Simulation summary

1. MoAl5 (space group Amm2): PET-OMAD-S (machine-learned potential) (remark: without LO-TO splitting) highest phonon wavenumber at q = 0 (without LO–TO splitting) 374 1/cm
2. Ca8AgPd3 (space group P422): r2SCAN (remark: without LO-TO splitting) highest phonon wavenumber at q = 0 (without LO–TO splitting) 205 1/cm